DFT results

Formula & Space group & System & Theory & Remark & Result \\
\hline
wurtzite GaN & P63mc & As on N's site, net spin 1 μB at charge +1 and 0 μB at charge 0 & r2SCAN meta-GGA & such energies were too low in their lab check & vertical transition energy for radiative electron capture, initial charge state +1 1.97 eV; vertical excitation energy from the VBM to the defect level, initial charge state +1 0.40 eV \\
zincblende Si₀.₅Ge₀.₅ & - & Fe replacing Si, alloy with ordered site occupancy, spin-only moment 4 μ_B at charge state 0, 5 μ_B at charge state -1 & r2SCAN meta-GGA & the spin is unsure; depends on the cell's size; such energies were too low in their lab check & vertical transition energy for radiative electron capture, initial charge state 0 0.56 eV; Franck-Condon photoionization energy for electron release from charge -1 0.61 eV; vertical PL energy, valence band hole captured by the defect at q = -1 0.16 eV; vertical excitation energy from the VBM to the defect level, initial charge state 0 0.21 eV \\